Simulation summary

formula	system	method	remark	O K-edge absorption onset at a cross section of 0.25 Mb [eV]	normalized first moment of the O K-edge XAS spectrum over 528–548 eV [eV]	X-ray absorption peak energy Ep (O K edge, 1st of 4 peaks) [eV]	energy of the 2nd of 4 maxima in the oxygen K-edge X-ray absorption spectrum [eV]	O K-edge absorption peak energy (3rd of 4 peaks) [eV]	E_peak (O K-edge XAS, peak 4 of 4) [eV]
amorphous gallium zinc oxide with an atomic Ga:Zn ratio of 1:5	O atom (neighbours Ga at 1.89 Å (which has 4 O), Zn at 1.97 Å (3 O), Zn at 2.06 Å (4 O), Zn at 2.28 Å (5 O); 2.22 Å from the defect) at an O vacancy (charge +2; the missing O was bonded to 4 Zn; nearest metals Zn at 2.1 Å, Zn at 2.4 Å, Zn at 2.6 Å, Zn at 3.0 Å and Ga at 3.2 Å), broadening width 1 eV, energies corrected to reproduce the experimental peak in ZnO	r2SCAN with a full core hole	such values missed their lab check; a learned potential made the glass; includes a lasting rearrangement of the glass	532.30	538.38	533.7	537.8	541.4	545.3